baddeleyite-type HfO2, F–Sn complex (F(O)–Sn(Hf)), charge -1, on the O site with 3 Hf at 2.04 to 2.14 Å, atom: Hf with 6 O at 2.04 to 2.22 Å and 1 F at 2.19 Å, 2.2 Å from the defect
functional: PBEsol ΔSCF on r²SCAN geometries
remark: such values missed their lab check, which had only other elements; the frozen core may make Hf's shifts 10 to 20% too large
core-level Hf 4f binding-energy shift (relative to the perfect crystal): -0.08 eV

hafnon (HfSiO4), vacancy–H complex (V(Si)–H(i)), charge -3, atom: Hf with 8 O at 2.01 to 2.59 Å, 2.7 Å from the defect
functional: PBEsol ΔSCF on r²SCAN geometries
remark: such values missed their lab check, which had only other elements; the frozen core may make Hf's shifts 10 to 20% too large
core-level Hf 4f binding-energy shift (relative to the perfect crystal): -1.61 eV